Compound	Case	Functional	Surface energy σ [J m-2]
alpha-quartz GeO2 (0001)	film thickness 9.5 Å	rigid-ion Morse (force field)	1.2